Simulation summary

Calculations on TiSi₂ in Fddd (C54 structure, axes b < a < c, in biaxial tension in (001), equal strains in the plane, free along its normal) with r2SCAN meta-GGA yield a strain energy at 0.8% biaxial strain of 1.9 meV atom⁻¹, a strain energy at 2% biaxial strain of 11.4 meV atom⁻¹, a strain energy at 4% biaxial strain of 42.2 meV atom⁻¹, a strain energy at 6% biaxial strain of 87.8 meV atom⁻¹, a strain energy at 8% biaxial strain of 144.5 meV atom⁻¹ and a strain energy at 10% biaxial strain of 209.5 meV atom⁻¹.
Calculations on Ge in Fd3̄m (compressive loading in the [100] direction, uniaxial stress state) with r2SCAN meta-GGA yield a stored elastic energy at 0.8% strain in compression of 0.4 meV atom⁻¹, a stored elastic energy at 2% strain in compression of 2.9 meV atom⁻¹, a stored elastic energy at 4% strain in compression of 11.5 meV atom⁻¹, a stored elastic energy at 6% strain in compression of 25.6 meV atom⁻¹, a stored elastic energy at 8% strain in compression of 44.8 meV atom⁻¹ and a stored elastic energy at 10% strain in compression of 68.3 meV atom⁻¹.
With r2SCAN meta-GGA, we obtain for MoSi2 in I4/mmm (C11b structure, in biaxial tension in (100), equal strains in the plane, free along its normal) a strain energy at 0.8% biaxial strain of 2.7 meV atom⁻¹, a strain energy at 2% biaxial strain of 16.5 meV atom⁻¹, a strain energy at 4% biaxial strain of 62.7 meV atom⁻¹, a strain energy at 6% biaxial strain of 133.4 meV atom⁻¹ and a strain energy at 8% biaxial strain of 223.3 meV atom⁻¹.
With r2SCAN meta-GGA, we obtain for TiN in Fm3̄m (sheared along [110] on (001), cell otherwise free to relax) a deformation energy (21% strain in shear) of 225.8 meV atom⁻¹, a deformation energy (24.5% strain in shear) of 299.2 meV atom⁻¹, a deformation energy (28% strain in shear) of 375.7 meV atom⁻¹ and a deformation energy (31.5% strain in shear) of 450.7 meV atom⁻¹.
Calculations on TaN in P6̄m2 (WC-type phase, stretched in the [0001] direction under uniaxial stress conditions) with r2SCAN meta-GGA (remark: past the first instability in r2SCAN) yield an E_strain at tensile strain ε = 32.5% of 1728.3 meV atom⁻¹, an E_strain at tensile strain ε = 35% of 1923.3 meV atom⁻¹ and an E_strain at tensile strain ε = 37.5% of 2114.1 meV atom⁻¹.
Calculations on Mo in Im3̄m (under uniaxial tension along [110], all other stress components relaxed) with r2SCAN meta-GGA (remark: past the first instability in r2SCAN) yield an E_strain at tensile strain ε = 22.5% of 517.6 meV atom⁻¹, an E_strain at tensile strain ε = 25% of 611.1 meV atom⁻¹, an E_strain at tensile strain ε = 27.5% of 706.4 meV atom⁻¹, an E_strain at tensile strain ε = 30% of 802.7 meV atom⁻¹, an E_strain at tensile strain ε = 32.5% of 898.8 meV atom⁻¹ and an E_strain at tensile strain ε = 35% of 994.0 meV atom⁻¹.
With r2SCAN meta-GGA, we obtain for NiAl in Pm3̄m (sheared along [111̄] on (123), cell otherwise free to relax) a deformation energy (21% strain in shear) of 91.4 meV atom⁻¹, a deformation energy (24.5% strain in shear) of 118.8 meV atom⁻¹, a deformation energy (27% strain in shear) of 139.6 meV atom⁻¹, a deformation energy (28% strain in shear) of 147.8 meV atom⁻¹, a deformation energy (29.8% strain in shear) of 162.0 meV atom⁻¹ and a deformation energy (31.5% strain in shear) of 175.5 meV atom⁻¹.
With r2SCAN meta-GGA, we obtain for an ordered alloy with Ge substituting for 1 of 8 Ga atoms in GaAs in F4̄3m (cell formula Ga₇GeAs₈, SG F4̄3m, charge 0, tensile axis [111], other σ_ij = 0) an E_strain at tensile strain ε = 15% of 138.9 meV atom⁻¹, an E_strain at tensile strain ε = 16.7% of 165.4 meV atom⁻¹, an E_strain at tensile strain ε = 17.5% of 179.1 meV atom⁻¹, an E_strain at tensile strain ε = 18.8% of 199.0 meV atom⁻¹ and an E_strain at tensile strain ε = 20% of 218.2 meV atom⁻¹.